Mg2 N3 Nb1 (space group Cmc21, orthorhombic) / r2SCAN / G-modulus 52 GPa / E 137 GPa
Cu1 Nb4 Si1 (space group P4/mcc, tetragonal) / r2SCAN+rVV10 / atomic volume 16 A^3/atom
As2 Cu1 O6 (001) surface (space group C2/m, monoclinic) / r2SCAN+U / surface energy 0.7 J m⁻²
C4 Ga1 Zr6 (space group P63/mmc, hexagonal) / r2SCAN / atomic volume 16 A^3/atom